DFT results

HfCuAg in I4mm, #107, on the lattice of HfAuAg by AM05 -> mean density of states in a window of roughly ±0.2 eV centred on E_F 0.563 states/eV per atom, mean Fermi speed 2.391 10⁵ m/s